Q: What does RPBE//r²SCAN+rVV10 give for the reaction O-Fe(C5H5)* + O3 → O-Fe(C5H5O3)* (oxidant's insertion; following O-H* + FeCp2 → O-Fe(C5H5)* + CpH; the grafted Fe is bonded to one O and one OH of the surface) on α-cristobalite SiO₂(101) surface with a single-silanol density of 4.9 nm⁻² (1.63 nm² supercell) (remark: not checked against measurements)?
A: The energy of adsorption before reaction, with negative values for bound states is -0.25 eV, the ΔE_rxn from the separated reactants to the product is -0.36 eV and the reaction energy for the lowest-energy site found, from separated reactants to product is -0.69 eV.

Task: estimate the r²SCAN+rVV10 result for the reaction Si-O + HBr → Si-Br + H-O of one molecule with one Si-O bond in amorphous SiOCN with 11% H (modelled as Si40O40N18C10H14) (at one 1.67 Å bond picked for a low product, with the attacked Si bonded to 3 O and 1 C, and the leaving O to 2 Si at an angle of 153° to the bond) (remark: the glass is a bond-switching model).
Answer: zero-point vibrational energy correction for the pre-reactive complex with respect to the separated molecule and glass 0.04 eV and ZPVE contribution to the reaction energy ΔEr (w.r.t. the gas-phase reactant and guest-free glass) 0.15 eV

Q: What does DFT-r2SCAN give for a Si dangling bond (backed by two Si and one O) with added NH2 near the interface of SiO2 on Si0.75Ge0.25(001) strained to Si (distance from interface 2 into the Si₀.₇₅Ge₀.₂₅: 0.8 Å) (remark: one site in one model; the site was built around H, so may be tight; a lower structure may be missing; its depth differs with its charge; not checked against measurements)?
A: The ΔE of passivation with N₂ and H₂ molecular references at EF = E_midgap(Si₀.₇₅Ge₀.₂₅), negative = exothermic is -1.67 eV and the passivation reaction energy (negative if exothermic) from NH₃, releasing 1/2 H₂, Fermi level at mid-gap of Si₀.₇₅Ge₀.₂₅ is -0.68 eV.

Task: estimate the binary-encounter-Bethe (BEB) theory on Hartree-Fock orbitals with an ωB97M-V threshold result for gaseous InMe2(NHMe) (name: dimethyl(methylamido)indium) (remark: this method missed its lab check).
Answer: maximum total ionisation cross section by electron impact 15.7 Å²

Task: estimate the r²SCAN ΔSCF on r²SCAN+rVV10 geometries result for a C atom (in C4H9O; bonded to 2 H and 2 C; one of 2 alike) of reacted butanal (turned into C4H9O (with H from the slab, on Si)) on hydrogen-passivated Si(100)-2×1 surface with a single H on every dimer atom (at a coverage of 0.85/nm²) (remark: not checked against measurements; other products may be lower).
Answer: core-level C 1s binding-energy shift (relative to C bonded to 2 H and 2 C in gaseous butanal, a mean over 2 such atoms) -1.79 eV, initial-state part of the C 1s shift (relative to C bonded to 2 H and 2 C in gaseous butanal, a mean over 2 such atoms) -0.28 eV and final-state (screening) part of the C 1s shift (relative to C bonded to 2 H and 2 C in gaseous butanal, a mean over 2 such atoms) -1.51 eV

Task: estimate the harmonic transition-state theory on r²SCAN+rVV10//rev-vdW-DF2 result for bond scission in HCOOH* to give HCO* and OH* on Ir(211) with a pre-existing CO adlayer of density 9.1 nm⁻² (supercell area of 1.09 nm²) (remark: the same calculation in rev-vdW-DF2 missed its lab check on clean surfaces' barriers).
Answer: log₁₀ of the forward rate constant kf (s⁻¹) at 200 °C 0.2, log₁₀ of the forward rate constant kf (s⁻¹) at 300 °C 2.5, log₁₀ of the forward rate constant kf (s⁻¹) at 400 °C 4.1, 300 °C reverse rate constant per site at unit coverages, log10(k/s⁻¹) 6.1 and log₁₀ of the reaction probability per gas-surface collision at 300 °C, without blocking by the layer -7.8

Q: What does DFT-r2SCAN give for heavily doped GaAs (F-43m) with 3.12% substitution of Ga by Ca ([Ca] = 6.9×10²⁰ cm⁻³) (periodic charge-neutral doping, pristine r2SCAN lattice constants, SOC not included) (remark: the same calculation in HSE06 missed its lab check)?
A: The ΔEBM (pristine host, rigid-band model, equal hole density) is 0.417 eV, the hole optical mass from rigid-band filling of the pure host to the same carrier concentration is 0.409 mₑ and the unscreened plasmon energy of the undoped host at matched hole density in the rigid-band approximation (RBA) is 1.52 eV.

Q: What does r²SCAN+rVV10 give for a shorted capacitor of monoclinic (P21/c) Hf₀.₅Zr₀.₅O₂ (001) between N-ended TiN(111) electrodes (8 cation planes thick, ordered alloy, clamped to the polar phase's lattice, twofold axis a along the polar phase's long axis, rock-salt TiN strained to fit the film, abrupt single-domain model) (remark: not checked against measurements; an electrode reconstructed; an electrode reconstructed in the reference capacitor)?
A: The energy measured from that of the same MIM capacitor with a polar film is 8 meV per formula unit and the share of the energy relative to the polar capacitor due to the two interfaces and the electric field is 0.41 J/m2.